According to EAM (force field), Pd13Pt2Au18 (space group P1) (middle pair) has a pair interaction energy E_int (negative values indicate attraction) of 0.040 eV. At the MACE-MPA-0+D3(BJ) (machine-learned potential) level, Rh4BiP3S4 (space group No. 146) shows an E_form of -0.70 eV/atom. At the DFT (LDA) level, the Bi_Mo defect (site 2 of 2) in Zn3Mo2O9 (space group No. 11) (site fraction 1/4) shows a total spin magnetic moment of the cell of 0.975 μ_B and a largest atomic spin magnetic moment of 0.203 μ_B. According to vdW-DF3-opt2, the Ir_Rh defect in ScRh2CoC (space group No. 123) (site fraction 1/12) has a density of states within about 0.4 eV of the Fermi energy of 0.417 states/eV per atom.